DFT results

crystal & case & functional & remark & segregation energy from its most stable site in bulk Cu (negative if bound) (most stable site) [eV] \\
\hline
Sc in fcc Cu (at the Σ5 (001) twist GB) & solute coverage 1.56 atoms/nm² & RPBE & the same calculation in r2SCAN missed its lab check & -0.60 \\